Computed values

## Al₀.₈₁₂₅In₀.₁₈₇₅As–In₀.₆₈₇₅Al₀.₁₂₅Ga₀.₁₈₇₅As heterointerface, strained to InP (001)
HSE06 with spin–orbit coupling results
electron barrier from the first layer into the second: -0.722 eV
hole barrier from the first layer into the second: -0.323 eV
theoretical first layer's gap: 1.75 eV
theoretical second layer's gap: 0.708 eV

## NaTaO₃–AgNb₀.₅Ta₀.₅O₃ heterointerface, strained to SrTiO₃ (001)
a dielectric-dependent hybrid with spin–orbit coupling results
hole barrier from the first layer into the second: -1.11 eV
theoretical first layer's gap: 4.45 eV
theoretical second layer's gap: 2.64 eV